product complex of the gas-phase abstraction Mo((CH3)3CN)2Cl2 + SiH3 → Mo((CH3)3CN)2Cl + SiH3Cl, calculated as a doublet by PW6B95-D3(BJ)//ωB97X-D3(BJ) (remark: not checked against measurements) -> enthalpy minus the summed enthalpies of the isolated reactants, all at 298 K -78.3 kJ mol⁻¹
reactant complex of the gas-phase ligand exchange Rh(Me-amd)(CO)2 + AlCl3 → RhCl(CO)2 + Al(Me-amd)Cl2, singlet; Me-amd: N,N'-dimethylacetamidinate by ωB97M-V//ωB97X-D3(BJ) (remark: not checked against measurements) -> enthalpy minus the summed enthalpies of the isolated reactants, all at 298 K -179.2 kJ mol⁻¹